BaCuB2O5 (space group C2)
functional: r2SCAN
magnetisation μ_0M: 0.098 T

strontium scandium protactinium oxide (Sr2ScPaO6) (space group P21/c)
functional: r2SCAN
effective mass of holes at 12° to the ab-plane normal: 1.9 m₀
hole effective mass along b: 2.2 m₀
hole effective mass at 12° from the a axis: 2.5 m₀

chromium tin oxide (CrSnO2) (space group P63/mmc)
functional: r2SCAN+U
bulk modulus B: 149 GPa

intermetallic Ca2InSn (space group P21/m)
functional: r2SCAN
N(E_F) with SOC: 0.38 per eV per atom

potassium yttrium uranium sulfide (K3YU2S6) (space group C2/m)
functional: r2SCAN+rVV10
mean atoms-in-molecules (AIM) charge on K: 0.80 e
mean atoms-in-molecules (AIM) charge on Y: 2.00 e
mean atoms-in-molecules (AIM) charge on U: 1.93 e
mean atoms-in-molecules (AIM) charge on S: -1.38 e

intermetallic YZrCu (space group C2/m)
functional: r2SCAN
mean atoms-in-molecules (AIM) charge on Y: 1.40 e
mean atoms-in-molecules (AIM) charge on Zr: 0.13 e
mean atoms-in-molecules (AIM) charge on Cu: -1.53 e

intermetallic Fe3IrPt4 (space group Pmma)
functional: r2SCAN
net spin moment: 1.4 μB per atom

Li3InRh2O6 (space group C2/m)
functional: r2SCAN
m_e* at 16° from [101]: 1.2 m₀
m_e*[010]: 1.3 m₀
m_e* at 14° from [10−1]: 3.0 m₀

TlAgO(SeO4) (space group C2/c)
functional: HSE06
calculated minimum direct energy gap: 2.04 eV
calculated band gap including spin-orbit coupling: 1.91 eV
calculated minimum direct band gap with spin-orbit coupling: 1.99 eV

bismuth aluminum oxide (BiAlO3) (space group R-3)
functional: r2SCAN+rVV10
m_e* (DOS): 3.5 m₀
N_c at room temperature: 1.6e+20 cm^-3
energy separation to the next conduction band: 0.81 eV
m_h*: 2.0 m₀
hole DOS mass m_dh: 3.1 m₀
effective density of states at the valence band edge at room temperature: 1.4e+20 cm^-3

intermetallic TiNiRuIr (space group Pmmm)
functional: r2SCAN
mean atoms-in-molecules (AIM) charge on Ti: 1.53 e
mean atoms-in-molecules (AIM) charge on Ni: -0.15 e
mean atoms-in-molecules (AIM) charge on Ru: -0.39 e
mean atoms-in-molecules (AIM) charge on Ir: -0.99 e

hafnium iron phosphide (Hf4FeP) (space group P4/mcc)
functional: r2SCAN
mean atoms-in-molecules (AIM) charge on Hf: 0.81 e
mean atoms-in-molecules (AIM) charge on Fe: -1.59 e
mean atoms-in-molecules (AIM) charge on P: -1.65 e